Simulation summary

Q: What does HSE06, with r2SCAN's spin-orbit correction give for NaGaAl2As2Se2 (P-4m2) (light: 520, lifetime: 1, gap: HSE06, bands: semilocal)?
A: The calculated bandgap of the PV cell absorber is 2.06 eV.

Task: estimate the HSE06, with r2SCAN's spin-orbit correction result for LiBa<sub>3</sub>Sc<sub>2</sub>InAs<sub>2</sub>O<sub>5</sub> (I-4m2) (light: sun, lifetime: 1, gap: HSE06, bands: semilocal).
Answer: calculated bandgap of the PV cell absorber 1.77 eV

Task: estimate the HSE06, with r2SCAN's spin-orbit correction result for HgZn<sub>2</sub>In<sub>4</sub>Se<sub>9</sub> (P1).
Answer: calculated bandgap of the PV cell absorber 1.55 eV

Q: What does HSE06, with r2SCAN's spin-orbit correction give for Pb<sub>11</sub>Mg<sub>18</sub>O<sub>40</sub> (C2/m) (light: lamp, lifetime: 1, gap: HSE06, bands: semilocal)?
A: The calculated bandgap of the PV cell absorber is 1.92 eV.

Task: estimate the HSE06, with r2SCAN's spin-orbit correction result for LiBaSr<sub>2</sub>Sc<sub>2</sub>GaAs<sub>2</sub>O<sub>5</sub> (Imma).
Answer: calculated bandgap of the PV cell absorber 2.05 eV

Task: estimate the HSE06, with r2SCAN's spin-orbit correction result for LiGaSn<sub>2</sub>P<sub>4</sub> (I-4) (light: lamp, lifetime: 1, gap: HSE06, bands: semilocal).
Answer: calculated bandgap of the PV cell absorber 1.64 eV

Task: estimate the HSE06, without spin-orbit coupling result for enargite-type copper thiophosphate (light: 520, lifetime: 1, gap: HSE06, bands: semilocal).
Answer: calculated bandgap of the PV cell absorber 2.25 eV

Task: estimate the HSE06, with r2SCAN's spin-orbit correction result for Zn<sub>2</sub>GeSe<sub>4</sub> (I-4) (light: 520, lifetime: 1, gap: HSE06, bands: semilocal).
Answer: calculated bandgap of the PV cell absorber 1.92 eV

Q: What does HSE06, with r2SCAN's spin-orbit correction and a shift set by hand give for Sr4PbTe5 (I4/m) (light: 638, lifetime: 1, gap: HSE06, bands: semilocal, shift: -0.12) (remark: with an input set by hand)?
A: The calculated bandgap of the PV cell absorber is 1.67 eV.

Q: What does HSE06, with r2SCAN's spin-orbit correction give for Cd<sub>2</sub>Zn<sub>3</sub>Se<sub>5</sub> (I-4m2) (light: lamp, lifetime: 1, gap: HSE06, bands: semilocal)?
A: The calculated bandgap of the PV cell absorber is 1.76 eV.

Q: What does HSE06, with r2SCAN's spin-orbit correction give for stannite-type copper magnesium tin sulfide (light: sun, lifetime: 1, gap: HSE06, bands: semilocal)?
A: The calculated bandgap of the PV cell absorber is 1.49 eV.
In experiments on Cu2MgSnS4 (I-42m), the band gap is 1.6 eV.

Task: estimate the HSE06, with r2SCAN's spin-orbit correction result for CuMg<sub>2</sub>AlTe<sub>4</sub> (I-4) (light: 450, lifetime: 1, gap: HSE06, bands: semilocal).
Answer: calculated bandgap of the PV cell absorber 2.36 eV

Task: estimate the HSE06, with r2SCAN's spin-orbit correction result for MgZn<sub>3</sub>Se<sub>4</sub> (I-42m).
Answer: calculated bandgap of the PV cell absorber 2.56 eV

Task: estimate the HSE06, with r2SCAN's spin-orbit correction result for Mg<sub>2</sub>Cd<sub>3</sub>Ge<sub>5</sub>P<sub>10</sub> (I-4) (light: 520, lifetime: 1, gap: HSE06, bands: semilocal).
Answer: calculated bandgap of the PV cell absorber 2.09 eV

Q: What does HSE06, with r2SCAN's spin-orbit correction give for lithium indium diselenide (Pmc2<sub>1</sub>)?
A: The calculated bandgap of the PV cell absorber is 2.21 eV.
In experiments on LiInSe2 (orthorhombic, Pna21), the band gap is 2.86 eV (direct).

Task: estimate the HSE06, with r2SCAN's spin-orbit correction result for Mg<sub>3</sub>In<sub>4</sub>Te<sub>9</sub> (C2) (light: sun, lifetime: 1, gap: HSE06, bands: semilocal).
Answer: calculated bandgap of the PV cell absorber 1.59 eV